Calculated properties

tetragonal AlBS4Zn in I-4 by PET-MAD-S 1.6+D3(BJ) (machine-learned potential) => shear modulus (Hill average) 35.44 GPa, Young's modulus (Hill average) 90.68 GPa, elastic constant C11 102.1 GPa, elastic constant C12 39.39 GPa, elastic constant C13 60.21 GPa, elastic constant C33 94.59 GPa